Calculated properties

MoP in #187, free-standing [10$\bar{1}$0] nanowire (d = 0.63 nm), modeled as a periodic Mo$_{6}$P$_{6}$ cell of 12 atoms by r2SCAN (remark: partly reconstructed from the ideal cut) => mean change in bond length on relaxing from the ideal cut 0.4 %, largest distance between nuclei across the wire 6.1 Å
NbP in #109, free-standing [100] nanowire (d = 0.49 nm), modeled as a periodic Nb$_{2}$P$_{2}$ cell of 4 atoms by r2SCAN => mean change in bond length on relaxing from the ideal cut -1.8 %, largest distance between nuclei across the wire 3.7 Å
Ru in #194, free-standing [10$\bar{1}$0] nanowire (d = 0.94 nm), 24-atom repeat unit by r2SCAN (remark: magnetic here, unlike the bulk, perhaps spuriously) => mean change in bond length on relaxing from the ideal cut -2.0 %, largest distance between nuclei across the wire 8.1 Å
ZrN in #225, free-standing [111] nanowire (d = 0.62 nm), modeled as a periodic Zr$_{10}$N$_{10}$ cell of 20 atoms by r2SCAN (remark: magnetic here, unlike the bulk, perhaps spuriously) => mean change in bond length on relaxing from the ideal cut -5.7 %, largest distance between nuclei across the wire 5.3 Å
AlIr in #221, free-standing [100] nanowire (d = 0.83 nm), modeled as a periodic Al$_{6}$Ir$_{6}$ cell of 12 atoms by r2SCAN => mean change in bond length on relaxing from the ideal cut -1.6 %, largest distance between nuclei across the wire 7.2 Å
AlRh in #221, free-standing [100] nanowire (d = 0.95 nm), modeled as a periodic Al$_{8}$Rh$_{8}$ cell of 16 atoms by r2SCAN => mean change in bond length on relaxing from the ideal cut -1.5 %, largest distance between nuclei across the wire 8.5 Å
Al in Fm-3m, free-standing 1.98 nm diameter [110] nanowire, 55 atoms per repeat by r2SCAN => mean change in bond length on relaxing from the ideal cut -0.3 %, largest distance between nuclei across the wire 19.5 Å
CuAl2 in I4/mcm, free-standing 0.6 nm diameter [100] nanowire, 12 atoms per repeat, as Al8Cu4 by r2SCAN (remark: partly reconstructed from the ideal cut) => mean change in bond length on relaxing from the ideal cut -1.2 %, largest distance between nuclei across the wire 4.8 Å
IrSi in #62, free-standing [001] nanowire (d = 0.59 nm), modeled as a periodic Ir$_{6}$Si$_{6}$ cell of 12 atoms by r2SCAN (remark: partly reconstructed from the ideal cut; magnetic here, unlike the bulk, perhaps spuriously) => mean change in bond length on relaxing from the ideal cut 0.5 %, largest distance between nuclei across the wire 4.9 Å
W in #229, free-standing [110] nanowire (d = 0.43 nm), 4-atom repeat unit by r2SCAN => mean change in bond length on relaxing from the ideal cut -9.0 %, largest distance between nuclei across the wire 2.2 Å